Computed values

Compound & Symmetry & Case & Method & Remark & Result \\
\hline
sapphire (Al$_2$O$_3$) & - & carbon-gallium pair (CAl–GaAl), +3 charge state, S = 1, near-C1 symmetry & HSE06 hybrid DFT & - & integrated spin density summed over all Al sites -0.04 electrons; integrated spin density summed over all C sites 0.00 electrons; integrated spin density summed over all Ga sites 0.00 electrons; integrated spin density summed over all O sites 2.04 electrons \\
Sr:HfO$_2$, monoclinic P21/c, with Sr on 3.12% of cation sites, compensating V_O on 1.56% and uncompensated V_O on 1.56% of O sites & - & unstressed, disorder represented by a single Hf$_{31}$SrO$_{62}$ quasirandom cell & r2SCAN meta-GGA & not checked against measurements & minimum pseudocubic lattice parameter 5.117 Å; b$_{pc}$ (a$_{pc}$ ≤ b$_{pc}$ ≤ c$_{pc}$) 5.195 Å; longest edge of the pseudocubic cell 5.293 Å \\
amorphous gallium zinc oxide with an atomic Ga:Zn ratio of 5:1 & - & Zn atom (bonded to 4 O; to 3 O without the defect; 2.44 Å from the defect) at an O vacancy holding two H (charge +2; as one H on metal and a hydroxyl; the missing O was bonded to 3 Ga; nearest metals Ga at 1.8 Å, Ga at 1.8 Å, Ga at 2.5 Å, Ga at 3.3 Å and Ga at 3.4 Å) & r2SCAN meta-GGA & not checked against measurements; a learned potential made the glass; without the cell's charged background, about 0.2 eV higher per unit of positive charge; with the core hole its sign may differ & initial-state ΔBE(Zn 1s) vs. the Zn mean in the defect-free film 0.76 eV; defect-induced initial-state shift in the Zn 1s binding energy of the same atom 0.56 eV \\
zinc blende GaAs & F$\bar{4}$3m & gallium-site tantalum (TaGa), N↑ − N↓ equivalent to 0 μB at q = +2 and 1 μB at q = +1 & HSE06 hybrid DFT & such barriers missed their lab check, and real ones can be far lower & classical thermal barrier for hole capture from the 1D configuration-coordinate model, starting charge state +1 0.00 eV; Marcus barrier height for hole trapping at the defect with charge +1 0.00 eV \\